DFT results

Crystal	System	Method	Remark	Result
5-layer stack of WSe2 in AbA BaB CbC BcB CbC stacking	site order: bottom to top, uppercase = anion	rev-vdW-DF2	not checked against measurements	difference in mean electrostatic potential at the atomic sites (layer 2 minus layer 1, counted from the bottom) 10.7 mV; difference in mean electrostatic potential at the atomic sites (layer 3 minus layer 2, counted from the bottom) 51.7 mV; difference in mean electrostatic potential at the atomic sites (layer 4 minus layer 3, counted from the bottom) 0.5 mV; difference in mean electrostatic potential at the atomic sites (layer 5 minus layer 4, counted from the bottom) -9.7 mV
5-layer stack of BN in Ab Ba Ac Ba Ab stacking	site order: bottom to top, uppercase = anion	rev-vdW-DF2	not checked against measurements	difference in mean electrostatic potential at the atomic sites (layer 2 minus layer 1, counted from the bottom) 30.8 mV; difference in mean electrostatic potential at the atomic sites (layer 3 minus layer 2, counted from the bottom) 134.0 mV; difference in mean electrostatic potential at the atomic sites (layer 4 minus layer 3, counted from the bottom) -134.0 mV; difference in mean electrostatic potential at the atomic sites (layer 5 minus layer 4, counted from the bottom) -30.8 mV
a 4-layer stack of WS2 in AbA BaB AbA BaB stacking	sites lettered from the bottom, anions in capitals	HSE06 on r²SCAN+rVV10 geometries	not checked against measurements	difference in mean electrostatic potential at the atomic sites (layer 2 minus layer 1, counted from the bottom) 6.2 mV; difference in mean electrostatic potential at the atomic sites (layer 3 minus layer 2, counted from the bottom) 0.0 mV; difference in mean electrostatic potential at the atomic sites (layer 4 minus layer 3, counted from the bottom) -6.2 mV